Calculated properties

Q: What does r2SCAN+SOC give for B3PAsSb (P3m1)?
A: The hole mass (harmonic mean over directions) is 0.247 m_e.

Task: estimate the r2SCAN-L result for Zr4Fe2Pt2Bi3Sb (C2).
Answer: hole mass (harmonic mean over directions) 1.184 m_e

Task: estimate the r²SCAN result for Cs2Ag2TiTe4 (C222) (remark: doubtful).
Answer: hole mass (harmonic mean over directions) 0.769 m_e

Task: estimate the PBEsol result for KLaSe2 (P-3m1).
Answer: hole mass (harmonic mean over directions) 0.617 m_e, shear modulus (Hill average) 17.10 GPa, Young's modulus (Hill average) 43.72 GPa, elastic constant C11 64.20 GPa and elastic constant C12 25.62 GPa

Q: What does AM05 give for ordered Ga0.2Al0.8As (Cm)?
A: The hole mass (harmonic mean over directions) is 0.209 m_e.

Q: What does LDA give for KLi2F3 (Immm)?
A: The hole mass (harmonic mean over directions) is 2.165 m_e.

Task: estimate the r²SCAN result for LiTiPtIn (F-43m).
Answer: hole mass (harmonic mean over directions) 0.965 m_e

Task: estimate the PBEsol result for K2ThSnSe2S2 (P2/m) (remark: doubtful).
Answer: hole mass (harmonic mean over directions) 0.477 m_e

Q: What does r²SCAN give for Y2SnSe4 (C2/m)?
A: The hole mass (harmonic mean over directions) is 0.553 m_e.

Task: estimate the PBEsol result for Na3HF2 (P-3m1) (remark: doubtful).
Answer: hole mass (harmonic mean over directions) 1.736 m_e

Q: What does r²SCAN give for LaGe2TaO8 (I-4m2) (remark: doubtful)?
A: The hole mass (harmonic mean over directions) is 0.854 m_e.

Q: What does r²SCAN give for LaBiSc2O6 (Imm2) (remark: doubtful)?
A: The hole mass (harmonic mean over directions) is 2.751 m_e.

Q: What does PBEsol give for HgCd3S2Se2 (Pmm2) (remark: doubtful: the gap is so narrow that the bands may be inverted)?
A: The hole mass (harmonic mean over directions) is 0.118 m_e.

Q: What does r2SCAN+D4 give for ordered Hg0.2Zn0.8S (I-4m2)?
A: The hole mass (harmonic mean over directions) is 0.400 m_e.

Q: What does MVS give for SrInP (P3m1)?
A: The hole mass (harmonic mean over directions) is 0.244 m_e.

Q: What does HSE06 give for Cu2MnSiS3Te (Cm) (remark: not the ground state)?
A: The hole mass (harmonic mean over directions) is 0.730 m_e and the largest spin moment on one atom is 4.488 μB.